Formula	Symmetry	System	Functional	Remark	Heat of formation [eV atom⁻¹]
ZnSnO2	#99	-	SevenNet-l3i5 (machine-learned potential)	doubtful: it includes the strain energy of another functional's geometry	-1.15
GaAl2P2As	#44	-	PBE	-	-0.52
K6IrCrF12	R-3m	-	PBE	-	-2.53
InGaO3	P63/mmc	-	r2SCAN	-	-1.97
PtPdGeSi	Pm	-	PW91	doubtful: it includes the strain energy of another functional's geometry	-0.50
LiYF2I2	#160	-	SevenNet-l3i5+D3(BJ) (machine-learned potential)	-	-2.52
SnWO5	#6	-	PBE	doubtful: it includes the strain energy of another functional's geometry	-1.76
Mg4As2S	#156	P3m1 site ordering, fraction of unlike pairs = 25%	PW91	-	-0.62